gas-phase dissociation Te2⁺ → Te⁺ + Te, parent molecule: ditellurium | ωB97M-V//ωB97X-D3(BJ) (remark: not checked against measurements) | dissociation energy at 0 K 2.95 eV
(0001) surface of β-Si3N4 bearing 6.0 NH2 and 6.0 NH per square nanometer, band of the bend of NH bonded to two Si (mixed with the antisymmetric Si-N stretch of NH bonded to two Si; one mode per cell) at the reacting site after the step N-H* + Hf(NEtMe)4 → N-Hf(NEtMe)3* + HNEtMe, 1.5 nm² supercell | r2SCAN+rVV10 (remark: not checked against measurements; the product may have lower forms) | infrared intensity (per cell, field normal to the surface) 20 km/mol
the gas-phase reaction Si(CH3)3(NHSi(CH3)3) + cyclo[CH2SiH2CH2SiH2] → Si(CH3)3(CH2SiH2CH2SiH2NHSi(CH3)3), second reactant: a molecular model of a carbosilane ring of two Si; surface modeled: a low-k organosilicate | transition-state theory with Eckart tunneling on PBE0-D3(BJ)//ωB97X-D3(BJ) (remark: not checked against measurements) | log10 of the rate constant in cm³ molecule⁻¹ s⁻¹ (100 °C, high-pressure limit) -39.2 | log10 of the rate constant in cm³ molecule⁻¹ s⁻¹ (200 °C, high-pressure limit) -34.5 | log10 of the rate constant in cm³ molecule⁻¹ s⁻¹ (300 °C, high-pressure limit) -31.4 | log10 of the rate constant in cm³ molecule⁻¹ s⁻¹ (400 °C, high-pressure limit) -29.2
Y-doped ferroelectric ZrO2 (Pca21, 12.5% cation substitution, 3.12% of O sites vacant for charge compensation) with dopants filling adjacent (001) cation planes one after another, supercell of Zr28Y4O62, σij = 0 for all components | r2SCAN+rVV10 (remark: the polar phase is strongly distorted) | mean Born effective charge of Y 4.01 e | mean Born effective charge of Zr 5.32 e | mean Born effective charge of O -2.66 e